r2SCAN meta-GGA run on tetragonal In1 Ni6 Si1 [P4/mmm] finished: E_form = -0.23 eV/atom
r2SCAN meta-GGA run on monoclinic Ga1 Hf5 S8 [C2/m] finished: reflection dip wavelength λ_dip = 490 nm, dip reflectance = 20 %
r²SCAN+U run on orthorhombic Ag1 Cu1 O4 Sb1 [Imma] finished: E_form = -1.07 eV/atom
r2SCAN meta-GGA run on Hf3Rh4Ge2Si2 [Immm] finished: per-atom electron population of the occupied Ge(4p) states = 3.0, occupied Ge 4p band center relative to the Fermi level = -3.68 eV, per-atom electron population of the occupied Si(3p) states = 2.8, occupied Si 3p band center relative to the Fermi level = -4.30 eV
r2SCAN meta-GGA run on hexagonal Ba3 Na1 O9 Os2 [P63/mmc] finished: N(E_F) including spin-orbit coupling = 0.38 per eV per atom
r2SCAN meta-GGA run on orthorhombic Pd1 Sc1 [Pnma] finished: interband ε_2 at 0.5 eV = 68, interband ε_2 at 0.75 eV = 49, interband ε_2 at 1 eV = 39, interband ε_2 at 1.25 eV = 27, interband ε_2 at 1.5 eV = 18, interband ε_2 at 2 eV = 15
r²SCAN+U run on NiMn5(PO4)6 [R3] finished: electron density-of-states effective mass = 3.1 m0, CB effective density of states at room temperature = 1.3e+20 cm^-3, E(next same-spin CB) − E(lowest CB) = 0.00 eV, energy of the opposite-spin conduction band minimum above the CBM = 1.01 eV, effective hole mass = 9.1 m0, m*_DOS,h = 7.4 m0
r2SCAN meta-GGA run on rhombohedral Ag1 Au1 Sn2 [R3m] finished: per-atom electron population of the occupied Sn(5p) states = 2.7, occupied Sn 5p band center relative to the Fermi level = -3.27 eV
r2SCAN meta-GGA run on orthorhombic Mo1 Ni1 Si1 [Pnma] finished: plasma frequency = 2.08 eV, rms Fermi velocity ⟨v_F²⟩^(1/2) = 1.94 ×10⁵ m/s, λ × ρ_0 = 23.4 ×10⁻¹⁶ Ω m², lowest plasma frequency ω_p = 1.62 eV, ω_p,max = 2.37 eV, ρλ product along the best axis = 17.3 ×10⁻¹⁶ Ω m²
r²SCAN+rVV10 run on tetragonal Ba2 Sb2 Te1 [I4/mmm] finished: Ba-site V_zz = 1.79 ×10²¹ V/m², barium electric field gradient (EFG) asymmetry parameter = 0.00, Ba NQCC (absolute value) = 10.2 MHz, highest ν_NQR(Ba) = 5.12 MHz, Sb-site V_zz = -51.0 ×10²¹ V/m², antimony electric field gradient (EFG) asymmetry parameter = 0.00
r2SCAN meta-GGA run on tetragonal Cu2 Gd1 Lu1 O2 S2 [P4mm] finished: mean Bader atomic volume of gadolinium = 14.9 Å³, mean Bader atomic volume of lutetium = 12.8 Å³, mean Bader atomic volume of copper = 12.2 Å³, mean Bader atomic volume of oxygen = 11.8 Å³, mean Bader atomic volume of sulfur = 22.1 Å³
r²SCAN+rVV10 run on tetragonal Ba1 Sb1 Sr1 [P4/nmm] finished: Ba-site V_zz = -1.43 ×10²¹ V/m², barium electric field gradient (EFG) asymmetry parameter = 0.00, Ba NQCC (absolute value) = 8.16 MHz, highest ν_NQR(Ba) = 4.08 MHz, Sr-site V_zz = -4.23 ×10²¹ V/m², strontium electric field gradient (EFG) asymmetry parameter = 0.00